Calculated properties

## Pb3TiO6 (Cmc21)
r2SCAN results
E_f: -1.7 eV atom⁻¹

## BaTeSe2 (Pm)
r2SCAN+rVV10 results
E_f: -1.2 eV atom⁻¹

## ZrMnSr2S5 (Cmc2_1)
r2SCAN results
E_f: -1.9 eV atom⁻¹

## Cu3AsS4 (P-43m)
r2SCAN results
E_f: -0.3 eV atom⁻¹
measured: Cu3AsS4 (phase not stated): formation enthalpy = -172.2 kJ/mol (298 K, EMF)

## ZnMg2N2 (C2/m)
r2SCAN results
E_f: -0.6 eV atom⁻¹

## BaCuCO3F2 (Pbcm)
r2SCAN results
E_f: -2.3 eV atom⁻¹

## CrLiSi2O6 pyroxene (C2/c)
r2SCAN+U results
E_f: -2.9 eV atom⁻¹

## Fe2Cs6O5 (C2/m)
r2SCAN+U+rVV10 results
E_f: -1.5 eV atom⁻¹

## SnCa3F2 (Cmcm)
r2SCAN results
E_f: -2.5 eV atom⁻¹

## ThLa2S5 (Pnma)
r2SCAN results
E_f: -2.5 eV atom⁻¹

## Tb2CuS2O14Te2 (P-1)
r2SCAN results
E_f: -2.0 eV atom⁻¹

## MoMgF6 (R-3)
r2SCAN+U results
E_f: -3.2 eV atom⁻¹

## BaHI (P4/nmm)
r2SCAN+rVV10 results
E_f: -1.5 eV atom⁻¹

## La3Si2O7Cl3 (P2_1)
r2SCAN results
E_f: -3.3 eV atom⁻¹

## La2NiRuO6 (P21/c)
r2SCAN+U results
E_f: -2.6 eV atom⁻¹

## calcite-type GaBO3 (R-3c)
r2SCAN results
E_f: -2.3 eV atom⁻¹